Computed values

Crystal	Case	Functional	Remark	ε(0/-1) − E_VBM, Si [eV]	Depth of the (0/-1) transition level below the Si conduction band edge [eV]	Thermodynamic transition level ε(0/-1) relative to the valence band maximum of amorphous SiO2 [eV]	(0/-1) charge transition level below the CBM of amorphous SiO2 [eV]
Si dangling bond back-bonded to three Si atoms near the nitrided SiO2/Si(001) interface	located in Si, interface 1 at a distance of 1.4 Å	HSE	one site in one model; this method failed its lab check	0.82	0.31	4.63	2.84